Calculated properties

Calculations on Ir3SnPb2 [#155] with DFT-r2SCAN yield a crystal density of 14.99 g/cm^3, a mean nearest-neighbour distance of 2.720 Å, a cell length a of 7.075 Å, a unit cell dimension c of 17.01 Å, a mean interatomic distance between tin and its 6 nearest neighbouring atoms of 2.708 Å and a mean interatomic distance between lead and its 6 nearest neighbouring atoms of 2.774 Å.
Calculations on YAg2GaS4 [#82] (cell parameters taken from ScAg2GaS4) with r²SCAN+D3(BJ)-ATM yield a theoretical minimum direct band gap of 2.290 eV.
Calculations on MgV2Cl6 [#12] with optPBE-vdW (remark: not the ground state) yield a formation enthalpy of -1.6 eV atom⁻¹.
With DFT-r2SCAN, we obtain for PtGe4S2Se3 [#160] a volume per atom of 20 Å^3/atom.
Calculations on chromium diarsenide [#187] with PET-OMat-S+D3(BJ) (machine-learned potential) yield a B0 of 87 GPa.
With DFT-r2SCAN, we obtain for Cs2Ag2HfSeS3 [#1] a volume per atom of 30 Å^3/atom.
With DFT-r2SCAN, we obtain for MgAg2SnSe4 [#111] (cell parameters taken from MgAg2SnS4) a mean nearest-neighbour distance of 2.477 Å and a mean distance between the selenium site and the 4 closest atoms of 2.495 Å.
With DFT-r2SCAN, we obtain for LaYRhGe [#38] a formation enthalpy of -0.9 eV atom⁻¹.
Calculations on Bi2Sb4O8Se [#2] with MACE-MPA-0 (machine-learned potential) yield a B0 of 9 GPa.
With PET-OMAD-S (machine-learned potential), we obtain for MgTiN2 [#59] (remark: without LO-TO splitting) a highest-frequency Γ mode without LO–TO splitting of 864 cm^-1.
Calculations on Y2HfO3 [#139] with DFT-HSE06 yield a N(E) within ~0.2 eV of EF of 0.233 states/eV per atom.
With DFT-r2SCAN, we obtain for NaLi3Be2S4 [Cm] a volume per atom of 16 Å^3/atom.
With PET-MAD-S 1.6 (machine-learned potential), we obtain for Na2Ag2Cl3Br [P4/mmm] a polycrystalline transverse sound velocity of 1.764 km/s and a θD from the mean sound velocity of 208.5 K.
Calculations on AgAl3P2Te2 [P-4m2] with DFT-r2SCAN yield a CBM effective mass of 0.41 m_0.
With PBEsol+DMFT, we obtain for Zr2PdSb3 [#115] a largest local d moment surviving at long times in the paramagnet of 0.027 μ_B, a largest unscreened (instantaneous) d-shell local moment of 0.752 μ_B and a quasiparticle mass enhancement of 1.007.
With DFT-HSE06, we obtain for Cs2NaGaH6 [#225] (cell parameters taken from Cs2NaInH6) a theoretical bandgap energy of 1.8 eV.